{"formula": "rutile GeO2", "sg": "P42/mnm", "case": "Cl on O's site, charge +1", "xc": "HSE06 (partly with r2SCAN force constants) + T-matrix", "remark": "not checked against measurements; the defect's scattering is probably a little low; a charged defect's resonance can depend on the cell's size; rough, as an atom is too loosely held to be harmonic", "lowest resonant phonon-scattering frequency (sharp or broad, from the scattering phase shifts) [THz]": 2.1}
{"formula": "Ti2AlN", "sg": "P63/mmc, #194", "case": "O interstitial defect, ground-state configuration, O adjacent to 3 Al and 2 Ti, for H2O reacting to give dissolved O and free H2", "xc": "RPBE on rescaled r2SCAN geometries", "remark": "not checked against measurements", "solution energy (without zero-point energy) [eV]": -0.66, "solution energy (with zero-point energy from r2SCAN) [eV]": -0.87}
{"formula": "silicon-rich amorphous SiN:H containing 13 at.% hydrogen (modeled as Si52N56H16)", "case": "reaction Si-H + H2 → Si-H + H2 of one molecule with one Si-H bond, at one 1.5 Å bond picked for a low transition state, with the attacked Si bonded to 1 H, 1 N and 2 Si, and the leaving H to 1 Si", "xc": "r2SCAN+rVV10", "remark": "barely checked against measurements; the glass is a bond-switching model; probably about 0.2 eV too low, to judge by coupled cluster on molecules; a higher saddle may lie on the way", "transition-state energy (relative to the free gas and the empty glass) [eV]": 2.33, "activation barrier (from the molecule's lowest state beside the bond) [eV]": 0.94}
{"formula": "amorphous Ga2O3", "case": "O atom (bonded to 3 Ga; 2.89 Å from the defect) at an O vacancy holding two H (charge 0; as two H on metals; the missing O was bonded to 3 Ga; nearest metals Ga at 1.6 Å, Ga at 2.0 Å, Ga at 2.1 Å, Ga at 3.0 Å and Ga at 3.6 Å)", "xc": "HSE06 on r2SCAN geometries", "remark": "such values missed their lab check; a learned potential made the glass", "quadrupole coupling C_Q of ¹⁷O [MHz]": 4.94}
{"formula": "Mo(acac)(ads) + H(ads) → Mo(ads) + Hacac(ads) on Mo(111)", "case": "Hacac: acetylacetone (enol), acac: acetylacetonate", "xc": "optB88-vdW//rev-vdW-DF2", "remark": "this method puts whole depositions too far uphill", "reaction energy (each species adsorbed separately) [eV]": 0.97}
{"formula": "(110) surface of NiF2", "case": "reaction Ni* + 2 F* + H(Me2amd)(g) → Ni vacancy + NiF(Me2amd)(g) + HF(g) (Me2amd = N,N'-dimethylacetamidinate) at a top Ni atom (originally bonded to 5 F), 1.20 nm² supercell", "xc": "ωB97M-V//r2SCAN+rVV10", "remark": "r2SCAN+rVV10 missed its lab check on which materials etch", "overall reaction energy per atom removed [eV]": 5.27}
{"formula": "C", "sg": "Fd-3m, #227", "case": "substitutional O, spin-polarized, total moment 1 μB at charge state +1 and 0 μB at charge state 0", "xc": "hybrid DFT (HSE06)", "remark": "the spin is unsure; may be a broken-symmetry spin state; the carrier changes its orbital on the way; such barriers missed their lab check, and real ones can be far lower", "Marcus capture barrier (electron capture at charge +1) [eV]": 1.71}
{"formula": "amorphous Ta2O5 with a surface OH density of 4.7 nm⁻²", "case": "reaction O-H* + O-Hf(C5H5)(NMe2)2* → (O)2Hf(C5H5)(NMe2)* + HNMe2 (later ligand exchange; following O-H* + HfCp(NMe2)3 → O-Hf(C5H5)(NMe2)2* + HNMe2; the grafted Hf is bonded to one O of the surface), cell area 1.27 nm²", "xc": "HSE06-D3(BJ)//r2SCAN+rVV10", "remark": "not checked against measurements; one patch of a glass that a learned potential made; the starting surface has a lower form", "reaction energy (to the separated products) [eV]": 0.35, "reaction energy (to the separated products, at the best site found) [eV]": 0.04, "reaction energy (to the adsorbed products, before desorption) [eV]": -0.69, "desorption energy of the gaseous product [eV]": 1.04}
{"formula": "the gas-phase abstraction CrO2Cl2 + SiCl3 → CrO2Cl + SiCl4", "xc": "PBE0-D3(BJ)//ωB97X-D3(BJ)", "remark": "the same calculation in ωB97M-V missed its lab check on transition metals' reaction enthalpies", "reaction enthalpy at 298 K [kJ/mol]": -166.9}
{"formula": "C54 TiSi2 (131) twin boundary with W substituting for Si", "case": "2.74 solute atoms per nm², axes named a < b < c", "xc": "LAK + Landauer transport", "remark": "the same calculation in r2SCAN missed its lab check on pure metals' clean boundaries; may not be converged", "specific resistance added to the clean boundary's [fΩ m²]": 0.34, "specific resistance [fΩ m²]": 2.25, "mean electron reflection probability [%]": 58.6, "Landauer conductance per area [×10¹⁵ S/m²]": 0.2603}
{"formula": "SiH3–Cl bond-breaking step SiH3Cl* → SiH3* + Cl* on Si-terminated Mo3Si(110) with 3.7 PF3 nm⁻² preadsorbed", "case": "supercell area of 1.35 nm²", "xc": "RPBE//rev-vdW-DF2", "remark": "the layer rearranges into a higher form than its reference, and a lower one may exist; the reactant is unbound in this method, so this means little", "activation barrier from the adsorbed reactant [eV]": 0.55}
{"formula": "ordered Hf0.5Zr0.5O2", "sg": "Pc, #7", "case": "defect pair of La at the Hf position and a vacancy on the O sublattice, polar orthorhombic phase, Hf and Zr in alternate (001) planes, charge -2, spin 1/2, on the O site with 2 Hf and 1 Zr at a mean 2.11 Å, about C1 symmetry, nucleus: Hf with 6 O at 2.06 to 2.27 Å, 3.36 Å from the atom with the most spin", "xc": "DD-PBE0 on HSE06 geometries", "net spin on the atom (in its Voronoi cell) [electrons]": 0.096}